DFT results

The DFT code (rVV10) gives cancrinite-type SiO₂ at 3 bar and 365 K (Xe alone) a heat of adsorption (−ΔH_ads) of 38.8 kJ/mol, a guest diffusion barrier of 0.0987 RT and a common logarithm of the Henry constant in mmol per gram per bar of 1.72.